Calculated properties

CuCrS$_2$(11$\bar{2}$0) surface [R3m, No. 160], 7.0 Å film | LDA+U (remark: doubtful: it includes the strain energy of another functional's geometry) | surface energy per unit area 0.92 J/m²